{"formula": "RbAg3Te2", "sg": "C2/m", "case": "(110) surface, 13.0 Å film", "xc": "HSE06", "calculated smallest direct gap [eV]": 1.470}
{"formula": "SnSe (tin selenide)", "sg": "I4/mmm", "case": "Se-site S (SSe), 1 in 18", "xc": "mBEEF", "calculated gap between filled and empty levels [eV]": 0.107}
{"formula": "TaNb3SeS11", "sg": "Pm", "xc": "MVS", "density of states within about 0.4 eV of the Fermi level [states/eV per atom]": 0.206}
{"formula": "RhBaTeO6", "sg": "P312", "case": "(11-20) surface, 7.8 Å film", "xc": "r²SCAN", "calculated band gap [eV]": 0.00}